r²SCAN run on an extra Ga atom in amorphous AlN, charge 0, mean over cells' lowest sites (remark: not checked against measurements; a learned potential made the glass; charge or spin leaves the guest in some cells) finished: solution energy (against bulk Ga) = 2.00 eV, solution energy (against a free Ga atom) = -0.84 eV
HSE06 on r2SCAN geometries run on amorphous In-Ga-Zn oxide (In:Ga:Zn = 4:2:3), O atom (bonded to 2 In and 1 Ga at 1.84 to 2.13 Å), defect-free, quenched sample 2 (remark: such values missed their lab check; a learned potential made the glass) finished: quadrupole coupling C_Q of ¹⁷O = 4.99 MHz